r²SCAN predicts that Co4LaGe6 (space group I-42m, tetragonal) has a reflectivity at 450 nm of 51 %, a reflectivity at 550 nm of 52 %, a reflectivity at 633 nm of 53 % and a reflectivity at 650 nm of 53 %.
r²SCAN gives double perovskite OsInSr2O6 a conduction-band effective mass of 2.70 m_e.
r2SCAN+U predicts that SnZrNi2O6 (space group R3, rhombohedral) has a density-of-states mass of conduction electrons of 0.45 m_e, an effective density of states in the conduction band at 300 K of 7.5e+18 cm^-3, a ΔE to next CB (same spin) of 0.44 eV, an energy of the opposite-spin conduction band minimum above the CBM of 0.02 eV, a hole eff. mass of 4.7 m_e and a hole density-of-states effective mass of 11 m_e.
r2SCAN+U+rVV10 predicts that CoMg3Br8 (space group R-3m, rhombohedral) has an energy above hull (E_hull) of 3 meV atom⁻¹ and a calculated density of 4.09 g/cm^3.
r²SCAN gives Pt7V (space group I4/mmm, tetragonal) a dNN(Pt–Pt) of 2.72 Å and a nearest-neighbour bond length d(V–Pt) of 2.72 Å.
r2SCAN shifted to the HSE06 gap predicts that antiperovskite Mg3AsN has a long-wavelength limit of the optical refractive index n∞ of 2.89, a high-frequency dielectric constant ε∞ of 8.36, a RI at 589 nm of 3.26, a photon energy at which the direct absorption coefficient reaches 1 μm⁻¹ of 2.32 eV, a theoretical absorption onset relative to the band gap of 0.01 eV and a photon energy at which the direct absorption coefficient reaches 10 μm⁻¹ of 2.74 eV.
r2SCAN+rVV10 gives MnHgSe2 (space group R-3m, rhombohedral) a magnetic polarization J of 0.38 T and a spin polarization of the density of states at the Fermi level of 98 %.
r²SCAN gives Zn4Cu15Si (space group P4/mmm, tetragonal) an unscreened free-carrier plasma energy ħω_p of 7.55 eV, a minimum unscreened ħω_p over polarizations of 7.15 eV, a lowest plasmon energy of 12.69 eV, a plasmonic figure of merit −ε′/ε″ at 633 nm of 2.5, a solar absorptance of an opaque sample of 19 % and a T_vis of a 10 nm film of 44 %.
r²SCAN predicts that MnNi3Al4 (space group P4/mmm) has a slope of ln(magnetic moment) vs. ln(volume) of 1.78 and a K of 137 GPa.
r²SCAN gives Sr2Te3O8 (space group C2/c, monoclinic) a shear modulus of 9.4 GPa, an elastic modulus (E) of 24.2 GPa, a Poisson ratio (ν) of 0.29, a calculated density of 4.04 g/cm^3, a K of 19.0 GPa and a universal elastic anisotropy index of 2.8.
r²SCAN predicts that AgErGe (space group P-62m, hexagonal) (remark: metallic, and in good metals electrons carry most of the heat) has a bulk modulus divided by modulus of rigidity of 1.62, a vl of 4.26 km s⁻¹, a shear-wave speed cs of 2.48 km s⁻¹, a mean sound velocity vm of 2.75 km s⁻¹, a Debye temperature of 301 K and an amorphous limit of the lattice thermal conductivity of 0.69 W/m·K.
HSE predicts that CaAgCuF6 (space group P-31c) has a theoretical direct band gap of 1.37 eV.
r2SCAN+rVV10 gives Tl5SbS4Cl2 (space group Amm2) a cell volume per atom of 30 A^3/atom.
r²SCAN predicts that RhCa2Ba (space group Cmcm, orthorhombic) has a N(EF) of 0.60 per eV per atom.
r2SCAN+rVV10 shifted to the HSE06 gap predicts that Rb2CuTaS4 (space group Fddd) has a long-wavelength limit of the optical refractive index n∞ of 2.12, a high-frequency dielectric constant ε∞ of 4.47, a RI at 589 nm of 2.22, a zero-frequency electronic birefringence Δn(0) of 0.189, a refractive-index anisotropy at 589 nm of 0.229 and an Abbe no. of 14.
r²SCAN gives Pt9Ca3B2As (space group P-3m1, trigonal) a 4p orbital population per As atom (occupied states) of 3.7 and a centroid of the occupied As 4p PDOS (EF = 0) of -5.11 eV.